Simulation summary

AlB2-type niobium diboride [#191] by OFR2 -> N(E) within ~0.4 eV of E_F 0.348 states/eV per atom
Sn5GeSi3C3 [#8], -1% biaxial strain in the (010) plane by DFT-PBEsol -> N(E) within ~0.4 eV of E_F 0.129 states/eV per atom, energy relative to the unstrained structure 2.340 meV atom⁻¹, average of the two in-plane principal stresses (tension taken as positive) -1.883 GPa